{"formula": "isolated neutral Al–Rh atom pair", "case": "lowest-energy state found, zero impact parameter, as a function of c.m. collision energy", "xc": "scalar-relativistic LDA", "remark": "not checked against measurements", "internuclear separation at closest approach for E = 1 eV [angstrom]": 1.575, "internuclear separation at closest approach for E = 3 eV [angstrom]": 1.519, "internuclear separation at closest approach for E = 10 eV [angstrom]": 1.391, "internuclear separation at closest approach for E = 30 eV [angstrom]": 1.213, "internuclear separation at closest approach for E = 100 eV [angstrom]": 0.981, "internuclear separation at closest approach for E = 300 eV [angstrom]": 0.748}